## Zn(OH)2 (P212121)
r2SCAN results
energy spacing of the two uppermost valence bands: 0.03 eV

## ScHgKF$_6$ (P$\bar{3}$1c, #163)
r2SCAN results
energy spacing of the two uppermost valence bands: 0.00 eV

## WZrSrO$_6$ (P$\bar{3}$1c, #163)
r2SCAN results
energy spacing of the two uppermost valence bands: 0.00 eV

## GaPSe$_4$ (C222$_1$, #20)
r2SCAN+rVV10 results
energy spacing of the two uppermost valence bands: 0.19 eV